First-principles data

ScTiCo2Si2(100) surface (P2_1/m, #11)
functional: r2SCAN meta-GGA
work function: 3.6 eV

AcNi2As2(001) surface (I4/mmm, #139), NSP calculation
functional: r2SCAN meta-GGA
work function: 2.1 eV

Pt2Zn(012) surface (Pnma, #62)
functional: r2SCAN meta-GGA
work function: 5.0 eV

CaRh2B2(111) surface (Fddd, #70)
functional: r2SCAN meta-GGA
work function: 3.3 eV

RuPtSn2(10-10) surface (P-3m1, #164)
functional: r2SCAN meta-GGA
work function: 4.4 eV

TaAg6Al2(001) surface (I4/mmm, #139)
functional: r2SCAN meta-GGA
work function: 4.2 eV

La2Ni2Ga (Immm), (110) surface, no spin
functional: r2SCAN meta-GGA
work function: 2.3 eV

V2Ru(116) surface (I4/mmm, #139)
functional: r2SCAN meta-GGA
work function: 4.1 eV

Pt3Te(0001) surface (R-3, #148)
functional: r2SCAN+D4
work function: 4.1 eV

B2 YRh(110) surface
functional: r2SCAN meta-GGA
work function: 3.6 eV

Ba4Ag3Si20 (Pm-3n), (110) surface
functional: r2SCAN meta-GGA
work function: 3.7 eV

KWO3(110) surface (Pm-3m, #221)
functional: r2SCAN+rVV10
work function: 3.7 eV

CuTiRuO6(100) surface (P4_2nm, #102)
functional: r2SCAN meta-GGA
work function: 7.0 eV

Zr3AlGe2Si3(010) surface (Cmcm, #63)
functional: r2SCAN meta-GGA
work function: 4.5 eV

NaLi3Rh2O6(001) surface (C2/m, #12)
functional: r2SCAN meta-GGA
work function: 2.2 eV

Mg4Sn11Te16(001) surface (P4/mmm, #123)
functional: r2SCAN+rVV10
work function: 5.0 eV

Y3RhC4(112) surface (Immm, #71)
functional: r2SCAN+rVV10
work function: 3.0 eV

Cu6Ge(01-12) surface (R-3m, #166)
functional: r2SCAN meta-GGA
work function: 4.4 eV

Li2CuAl(111) surface (Pmmm, #47)
functional: DFT (PBEsol)
work function: 3.0 eV

La5NSe4(11-1) surface (C2/m, #12)
functional: r2SCAN meta-GGA
work function: 2.4 eV

Sc3Se4(010) surface (Cmmm, #65)
functional: r2SCAN meta-GGA
work function: 4.2 eV

Pb6Zr15N10 (P-3m1), (0001) surface
functional: r2SCAN meta-GGA
work function: 4.6 eV

Ac3O4(01-16) surface (P-3m1, #164)
functional: r2SCAN meta-GGA
work function: 2.4 eV

Pt6Cu3H (Pmmn), (021) surface
functional: r2SCAN meta-GGA
work function: 5.3 eV